Within hybrid DFT (HSE06), Cu₂CoCl₄ [I4̄2m, No. 121] is found to have an atomic volume of 22.7 Å^3/atom.